amorphous gallium zinc oxide with an atomic Ga:Zn ratio of 1:2, Ga atom (with a share of the trapped electrons; neighbours O at 1.89, 1.91 and 1.96 Å; nearest metal Zn at 2.38 Å; 5.68 Å from the defect) at interstitial H (charge -1; as a hydroxyl; nearest metals Zn at 2.4 Å, Ga at 2.5 Å, Zn at 2.5 Å, Zn at 2.5 Å and Ga at 3.0 Å) / r²SCAN (remark: a learned potential made the glass; metals trap two of the electrons, and in HSE06 such forms are almost never as stable as charge +1) / gain of s electrons in the atom's sphere (relative to the same atom without the defect): 0.10
a-InGaZnO₄ cooled at a rate of 270 × 10¹² K/s, In atom (with a share of the trapped electrons; neighbours O at 2.08, 2.13 and 2.29 Å; nearest metal In at 3.08 Å; 1.74 Å from the defect) at an O vacancy (charge 0; the missing O was bonded to 2 In and 1 Ga; nearest metals In at 1.7 Å, In at 2.1 Å, Ga at 2.4 Å, Ga at 3.1 Å and Ga at 3.4 Å) / r²SCAN (remark: a learned potential made the glass; the structure isn't a minimum in HSE06) / gain of s electrons in the atom's sphere (relative to the same atom without the defect): 0.17
non-crystalline Ga₂O₃, Ga atom (with a share of the trapped electrons; neighbours O at 1.97, 1.99, 1.99, 2.11 and 2.24 Å; nearest metal Ga at 2.67 Å; 1.61 Å from the defect) at an O vacancy (charge 0; the missing O was bonded to 3 Ga; nearest metals Ga at 1.5 Å, Ga at 1.6 Å, Ga at 2.2 Å, Ga at 3.4 Å and Ga at 3.5 Å) / r²SCAN (remark: a learned potential made the glass) / gain of s electrons in the atom's sphere (relative to the same atom without the defect): 0.05
amorphous In-Ga oxide (In:Ga = 3:1), In atom (with a share of the trapped electrons; neighbours O at 2.10, 2.12, 2.21, 2.30 and 2.40 Å; nearest metal In at 2.80 Å; 2.69 Å from the defect) at interstitial H (charge -1; as a hydroxyl; nearest metals In at 2.7 Å, In at 2.7 Å, In at 2.7 Å, In at 2.8 Å and In at 2.9 Å) / r²SCAN (remark: a learned potential made the glass; it may ionize in a larger cell; metals trap two of the electrons, and in HSE06 such forms are almost never as stable as charge +1) / gain of s electrons in the atom's sphere (relative to the same atom without the defect): 0.06
a-InGaZnO (In:Ga:Zn = 4:2:3), In atom (with a share of the trapped electrons; neighbours O at 2.07, 2.16, 2.19 and 2.23 Å; nearest metal In at 2.94 Å; 2.0 Å from the defect) at an O vacancy (charge 0; the missing O was bonded to 3 In; nearest metals In at 1.6 Å, In at 2.0 Å, In at 2.2 Å, Ga at 3.0 Å and Zn at 3.2 Å) / r²SCAN (remark: a learned potential made the glass) / gain of s electrons in the atom's sphere (relative to the same atom without the defect): 0.05
a-InGaZnO (In:Ga:Zn = 2:1:1), Ga atom (with a share of the trapped electrons; neighbours O at 1.84, 1.89 and 1.95 Å; nearest metal Zn at 2.37 Å; 2.61 Å from the defect) at an O vacancy holding one H (charge -1; as H on metal; the missing O was bonded to 3 In and 1 Ga; nearest metals In at 1.8 Å, In at 2.4 Å, Ga at 2.6 Å, In at 3.5 Å and In at 3.6 Å) / r²SCAN (remark: a learned potential made the glass; it may ionize in a larger cell; metals trap two of the electrons, and in HSE06 such forms are almost never as stable as charge +1; includes a lasting rearrangement of the glass) / gain of s electrons in the atom's sphere (relative to the same atom without the defect): 0.10
non-crystalline In₂O₃, In atom (with a share of the trapped electrons; neighbours O at 2.07, 2.13, 2.14 and 2.40 Å; nearest metal In at 2.85 Å; 2.9 Å from the defect) at interstitial H (charge -1; as a hydroxyl; nearest metals In at 2.7 Å, In at 2.8 Å, In at 2.9 Å, In at 3.0 Å and In at 3.1 Å) / r²SCAN (remark: a learned potential made the glass; it may ionize in a larger cell; metals trap two of the electrons, and in HSE06 such forms are almost never as stable as charge +1) / gain of s electrons in the atom's sphere (relative to the same atom without the defect): 0.06
a-InGaZnO (In:Ga:Zn = 5:1:6), In atom (with a share of the trapped electrons; neighbours O at 2.12, 2.12 and 2.20 Å; nearest metal In at 2.79 Å; 2.3 Å from the defect) at an O vacancy holding one H (charge -1; as H on metal; the missing O was bonded to 2 In and 2 Zn; nearest metals Zn at 2.0 Å, Zn at 2.1 Å, In at 2.1 Å, In at 2.3 Å and In at 3.7 Å) / r²SCAN (remark: a learned potential made the glass; metals trap two of the electrons, and in HSE06 such forms are almost never as stable as charge +1; includes a lasting rearrangement of the glass) / gain of s electrons in the atom's sphere (relative to the same atom without the defect): 0.11
a-InGaZnO (In:Ga:Zn = 4:1:1), In atom (with a share of the trapped electrons; neighbours O at 2.12, 2.16, 2.24, 2.46 and 2.51 Å; nearest metal In at 2.81 Å; 3.75 Å from the defect) at interstitial H (charge -1; as a hydroxyl; nearest metals Ga at 2.3 Å, In at 2.4 Å, In at 2.6 Å, Zn at 2.7 Å and In at 2.7 Å) / r²SCAN (remark: a learned potential made the glass; metals trap two of the electrons, and in HSE06 such forms are almost never as stable as charge +1) / gain of s electrons in the atom's sphere (relative to the same atom without the defect): 0.12
amorphous In-Ga-Zn oxide (In:Ga:Zn = 1:1:2), In atom (with a share of the trapped electrons; neighbours O at 2.15, 2.16 and 2.24 Å; nearest metal In at 2.87 Å; 3.95 Å from the defect) at interstitial H (charge -1; as a hydroxyl; nearest metals Zn at 2.5 Å, Zn at 2.6 Å, Ga at 2.9 Å, In at 3.4 Å and Ga at 3.5 Å) / r²SCAN (remark: a learned potential made the glass; metals trap two of the electrons, and in HSE06 such forms are almost never as stable as charge +1) / gain of s electrons in the atom's sphere (relative to the same atom without the defect): 0.23